Crystal, Symmetry, Case, Method, Calculated energy band gap [eV], measured
CoFe3Ir4Sr8, R3m, keeping the Sr8Ir4CoPt3 lattice, rVV10, 0.00, -
cubic CdS, F-43m, -, HSE03, 1.89, "band gap = 2.42 eV (sphalerite, 298 K)"
MoTi3Se6, R-3, -, r2SCAN meta-GGA, 0.00, -
Mg3CrO6, R3, on the lattice of Mg3MoO6, GGA-PBEsol, 0.86, -